Computed values

Q: What does HSE06 give for the (11-20) surface of CsInBiH [P3m1] (7.1 Å film)?
A: The calculated min. direct gap is 1.540 eV.

Q: What does r2SCAN give for YNiIn2 [Cmcm]?
A: The K0 is 89 GPa.

Q: What does MACE-MPA-0 (machine-learned potential) give for neutral indium on the scandium site (InSc) (12-fold site) in Sc3InO2 [Pmmn] (24-atom cell, from the pure elements)?
A: The E_form is 2.53 eV.

Task: estimate the PBEsol result for a neutral vacant rhodium site (VRh) in Sr2Rh2GeSi [P4mm] (24-atom cell, from the pure elements).
Answer: E_form 2.52 eV

Q: What does HISS give for V8Au (110) [I4/mmm] (18.8 Å film)?
A: The calculated bandgap energy is 0.00 eV.

Q: What does LAK give for a neutral vacant magnesium site (VMg) in LiMgCl2Br [P21/m] (30-atom cell, from the pure elements) (remark: doubtful: it includes the strain energy of another functional's geometry)?
A: The E_form is 7.44 eV.

Task: estimate the SevenNet-l3i5 (machine-learned potential) result for HfZr2TiMo2O12 [P1].
Answer: K0 165 GPa

Q: What does PBEsol give for neutral iron on the hafnium site (FeHf) (8-fold site) in Hf4FeZn3 [P4/mmm] (32-atom cell)?
A: The spin polarization near the Fermi level is 9.13 %.

Task: estimate the r2SCAN+SOC result for WPt3 [Pmmn].
Answer: V/N 15.2 A^3/atom

Task: estimate the PBEsol result for YNiZn3 (010) [P21/m] (6.0 Å film).
Answer: work function φ 3.73 eV

Q: What does PBEsol give for In2Al2P3Sb [Cm]?
A: The V/N is 24.6 A^3/atom.

Q: What does PBEsol give for CoNiCu2 (11-20) [P3m1] (6.2 Å film)?
A: The net magnetization is 0.60 Bohr magnetons per atom.

Task: estimate the HSE06 result for Mn5BeTe6 [Cm] (remark: not the ground state).
Answer: average distance from Be to its 4 nearest neighbors 2.487 angstrom and average distance from Mn to its 4 nearest neighbors 2.771 angstrom

Task: estimate the PBEsol+DMFT result for nickel-site platinum (PtNi) in Rh2NiAl [Fm-3m] (1 in 8).
Answer: max. long-lived d moment (PM state) 0.573 Bohr magnetons and largest instantaneous d-electron local moment 1.184 Bohr magnetons

Task: estimate the HSEsol result for Ir3Rh (0001) [P63/mmc] (11.0 Å film).
Answer: calculated bandgap energy 0.00 eV

Q: What does BEEF-vdW give for SrCo2O3 [Cmmm]?
A: The electronic density of states near the Fermi level (within about 0.4 eV) is 0.843 states/eV per atom, the spin polarization near the Fermi level is -70.12 % and the largest single-site spin moment (m_max) is 1.421 Bohr magnetons.